DFT results

* decomposition of surface-bound SiH2Br to surface-bound SiHBr and hydrogen adatom on Mo(110): r²SCAN+rVV10//rev-vdW-DF2 (remark: the same calculation in rev-vdW-DF2 missed its lab check) activation barrier from the adsorbed reactant 0.11 eV
* elementary step *Ti(NH2)F2 → *Ti(HF)(NH)F on the N/Ti-terminated (100) surface of TiN: optB88-vdW//rev-vdW-DF2 (remark: the same calculation in rev-vdW-DF2 missed its lab check; only an estimate, as no saddle converged) activation barrier from the adsorbed reactant 2.32 eV
* the reaction Rh(EtCp)(chd)* → Rh(cyclo[C(CHCH3)CHCHCHCH])(chd)* + H* on Rh(111) precovered with 10.2 H per nm², 1.57 nm² cell, chd: 1,3-cyclohexadiene: optB88-vdW//rev-vdW-DF2 (remark: the same calculation in rev-vdW-DF2 missed its lab check on clean surfaces' barriers) activation barrier from the adsorbed reactant 0.50 eV, energy of the transition state less that on the clean surface, both relative to the gas 0.19 eV
* the reaction Al(CH3CH(CH3)O)(N(CH3)2)2* → Al(N(CH3)2)2* + CH3CH(CH3)O* on Al-terminated γ-TiAl(110): rev-vdW-DF2 (remark: this method missed its lab check) activation barrier from the adsorbed reactant 0.74 eV, energy of the transition state relative to the gas-phase reactant -2.38 eV